r²SCAN shifted to the HSE06 gap predicts that FrHg3F7 (C2/m) has a n(589 nm) at 36° from the a axis of 1.76, a refractive index (589 nm, 19° from c) of 1.79 and a b-axis refractive index at 589 nm of 1.80. r²SCAN+U shifted to the HSE06 gap gives triclinic Ra2CuMn(P2O7)2 (P1, #1) a refractive index at 589 nm in a direction 6° from the b axis of 1.65, a n(589 nm, E ⊥ ab) of 1.69 and a refractive index n for 589 nm light polarised nearly normal to the b–c plane of 1.74.